Task: estimate the PBEsol result for Si diffusion in bulk W (remark: the same calculation in r2SCAN missed its lab check).
Answer: migration barrier of the pair of substitutional Si and a vacancy on W sites 1.85 eV